{"formula": "CsGeSbI6", "sg": "P312", "xc": "optB88-vdW", "remark": "doubtful: it relaxed to a cell whose proportions differ from the given one's by over 8%", "theoretical band gap [eV]": 2.25}